DFT results

PBEsol gives ScZn2BiO6 (R3) an average electron effective mass of 0.30 m_0.